{"formula": "Si(001)–SiO₂ interface model 2", "case": "Si atom (bonded to 1 H at 1.50 Å, 2 O at 1.64 Å and 1 Si at 2.28 Å; bonded to the added H; 0.4 Å into the amorphous SiO2 from the interface) at interstitial H (charge 0; spin moment 1 μB; 0.1 Å into the Si from the interface) in a stack", "xc": "r2SCAN ΔSCF on HSE06 geometries", "remark": "atoms' shifts narrowly missed their lab check; one small model of the interface; the mean of any spin-split line; the frozen core made Si's shifts 12% too large in test molecules; includes this model's interface dipole", "Si 2p binding energy minus its mean over interior atoms of the silicon without the defect [eV]": 1.92}